crystal & symmetry & case & functional & remark & result \\
\hline
AsTaO$_{4}$ & Cmc2$_{1}$, no. 36 & - & HISS & - & computed smallest direct gap 4.992 eV \\
ZnAgY & P$\bar{6}$m2, no. 187 & on the lattice of YAgAl & HSEsol+SOC & - & density of states N(E) averaged over approximately E$_{F}$ ± 0.4 eV 0.576 states/eV per atom \\
aluminum arsenide (AlAs) & - & -2% biaxial strain in the (111) plane & PBEsol+D4 & - & E$_{strained}$ − E$_{unstrained}$ 9.406 meV per atom; average in-plane stress (σ$_{xx}$ + σ$_{yy}$)/2 (tensile > 0) -3.438 GPa \\
ThCr2Si2-type SrCo2Si2 & I4/mmm & +1% biaxial strain in the (001) plane, other dimensions held & HSE & - & frequency of the lowest Γ-point optical mode (negative values denote imaginary frequencies) 148.9 cm⁻¹ \\
NaRb$_{5}$H$_{6}$ & P$\bar{6}$2m, no. 189 & - & optB88-vdW & - & volume 22.4 Å3/atom \\
Cu$_{2}$PtZr & P4/mmm, no. 123 & - & BLYP & without LO-TO splitting & maximum zone-center phonon frequency (no LO-TO splitting) 173 cm⁻¹ \\
RuPbF$_{6}$ & R$\bar{3}$, no. 148 & - & SevenNet-0 (machine-learned potential) & without LO-TO splitting & maximum zone-center phonon frequency (no LO-TO splitting) 533 cm⁻¹ \\
Cs$_{2}$TeF$_{4}$Cl$_{2}$ & I4/mmm, no. 139 & - & HSE & - & computed smallest direct gap 4.093 eV \\
GaCuLi$_{2}$F$_{6}$ & C2/m, no. 12 & - & GGA-PBEsol & - & computed electronic band gap 2.29 eV \\
InNiRhHg & F$\bar{4}$3m, no. 216 & - & rVV10 & - & formation energy from the elements 0.02 eV per atom \\
AuBaO$_{4}$ & P$\bar{1}$, no. 2 & - & GGA-PBEsol & doubtful: it relaxed to a cell whose proportions differ from the given one's by over 8% & static dielectric constant 11.6 \\
Ir2CuAl6 & P-3m1 & - & GGA-PBEsol & without LO-TO splitting & maximum zone-center phonon frequency (no LO-TO splitting) 319 cm⁻¹ \\
AuLaBaTe$_{3}$ & P2$_{1}$/m, no. 11 & - & r²SCAN & doubtful: this method may have relaxed the cell to another structure than the given one & formation energy from the elements -1.52 eV per atom \\
ZnBa & R$\bar{3}$m, no. 166 & - & GGA-PBEsol & - & c-axis resistivity–mean free path product 68.89 10⁻¹⁶ Ω m²; energy relative to the CsCl-type phase -34.55 meV per atom \\
GaTaHf & P4/nmm, no. 129 & - & GGA-PBEsol & doubtful & density of states N(E) averaged over approximately E$_{F}$ ± 0.4 eV 0.701 states/eV per atom \\
LuSbO4 & I41/a & - & r²SCAN & - & static dielectric constant 30.6 \\